Computed values

According to GGA-PBEsol, Hf2N2S in P6_3/mmc, #194 (biaxially strained by -4.5% in the (0001) plane, cell otherwise fixed) has a mean electron effective mass of 0.39 m_e.